Simulation summary

crystal; symmetry; case; method; remark; result
MnFe3; #166; -0.5% isotropic strain within the (11-20) plane; PBEsol; -; volume 11 Å³ per atom
caesium calcium bromide (CsCaBr3); #194; -; HSE06@PBE; -; calculated smallest direct gap 5.426 eV
FeNi3Si2; #164; at 12 gigapascals; PBE; -; volume change -5.222 %
CdGeSeTe; R3m; -; r2SCAN; doubtful: the gap is so narrow that the bands may be crossed or inverted; calculated smallest direct gap 1.225 eV